Simulation summary

MACE-MPA-0 (machine-learned potential) run on Ca2LuCo7P3 (space group I-4m2) finished: C44 = 48.45 GPa, Poisson's ratio from the Hill-averaged bulk and shear moduli = 0.337, polycrystalline longitudinal sound velocity = 5.422 km s⁻¹, transverse wave speed c_T in a polycrystalline solid = 2.688 km s⁻¹, elastic-constant Debye temperature T_D = 368.4 K
PET-OMat-S (machine-learned potential) run on WAu5 (space group P-62m) finished: C44 = 28.98 GPa, Poisson's ratio from the Hill-averaged bulk and shear moduli = 0.378, polycrystalline longitudinal sound velocity = 3.484 km s⁻¹, transverse wave speed c_T in a polycrystalline solid = 1.544 km s⁻¹, elastic-constant Debye temperature T_D = 200.1 K
MACE-MPA-0 (machine-learned potential) run on La2CdZnSb2O2 (space group P-4m2) finished: C44 = 23.33 GPa, Poisson's ratio from the Hill-averaged bulk and shear moduli = 0.322, polycrystalline longitudinal sound velocity = 3.853 km s⁻¹, transverse wave speed c_T in a polycrystalline solid = 1.976 km s⁻¹, elastic-constant Debye temperature T_D = 233.8 K
r2SCAN+rVV10 run on MnFe3Al4 (space group P4/mmm) finished: C44 = 137.6 GPa, Poisson's ratio from the Hill-averaged bulk and shear moduli = 0.226, polycrystalline longitudinal sound velocity = 7.025 km s⁻¹, transverse wave speed c_T in a polycrystalline solid = 4.182 km s⁻¹, elastic-constant Debye temperature T_D = 599.0 K
PET-OMAD-S (machine-learned potential) run on CdZnTe2 (space group P4/mmm) finished: C44 = 11.98 GPa, Poisson's ratio from the Hill-averaged bulk and shear moduli = 0.323, polycrystalline longitudinal sound velocity = 3.316 km s⁻¹, transverse wave speed c_T in a polycrystalline solid = 1.696 km s⁻¹, elastic-constant Debye temperature T_D = 193.5 K
DFT-HSE06 run on MgTiIrAl (space group F-43m) finished: C44 = 129.2 GPa, Poisson's ratio from the Hill-averaged bulk and shear moduli = 0.284, polycrystalline longitudinal sound velocity = 5.849 km s⁻¹, transverse wave speed c_T in a polycrystalline solid = 3.210 km s⁻¹, elastic-constant Debye temperature T_D = 433.6 K
PET-OMat-S (machine-learned potential) run on Mg2CoSn (space group P63/mmc) finished: C44 = 40.48 GPa, Poisson's ratio from the Hill-averaged bulk and shear moduli = 0.282, polycrystalline longitudinal sound velocity = 4.866 km s⁻¹, transverse wave speed c_T in a polycrystalline solid = 2.682 km s⁻¹, elastic-constant Debye temperature T_D = 337.1 K
PET-MAD-S 1.6 (machine-learned potential) run on In4NPSb2 (space group P3m1) finished: C44 = 19.90 GPa, Poisson's ratio from the Hill-averaged bulk and shear moduli = 0.341, polycrystalline longitudinal sound velocity = 3.828 km s⁻¹, transverse wave speed c_T in a polycrystalline solid = 1.883 km s⁻¹, elastic-constant Debye temperature T_D = 209.5 K